Calculated properties

Within PBE+D3(BJ), trigonal Te (P3121) (+0.5% biaxial strain in the (10-10) plane) is found to have an energy relative to the unstrained structure of 0.324 meV/atom and a mean in-plane normal stress in the tension-positive convention of 0.338 GPa.